With r2SCAN meta-GGA, we obtain for BaPbUO6 (P4/nmm, No. 129) a net magnetization of 0.00 μB/atom.
Calculations on K3Mn2P2F (I4/mmm, No. 139) with r2SCAN meta-GGA yield a computed bandgap energy of 0.57 eV.
With HSE06 hybrid DFT, we obtain for NiMo2O6 (P21212) an E_f of -1.82 eV atom⁻¹.
Calculations on TaNb4MoPt2 (P-4m2) with r²SCAN+rVV10 yield a ρ_calc of 12.81 g/cm^3, a cohesive energy of 7.13 eV atom⁻¹ and a density of states at the Fermi energy of 1.08 per eV per atom.
Calculations on Mg2IrCu (Fm-3m, No. 225) with r2SCAN meta-GGA yield an E_f of -0.26 eV atom⁻¹.
With r²SCAN+rVV10, we obtain for orthorhombic B6Se an E_f of -0.19 eV atom⁻¹.
Calculations on Tl3SbS3 (R3m, No. 160) with r²SCAN+rVV10 yield a computed minimum direct energy gap of 1.59 eV.
With DFT (PBE), we obtain for BaGa2Se4 (I422, No. 97) a ρ_calc of 4.70 g/cm^3, an energy relative to the most stable decomposition products of 10 meV/atom and a cohesive energy of 3.61 eV atom⁻¹. In the lab, BaGa2Se4 (SrAl2Se4 type, Cccm) shows a density of 4.78 g/cm³ (directly measured density).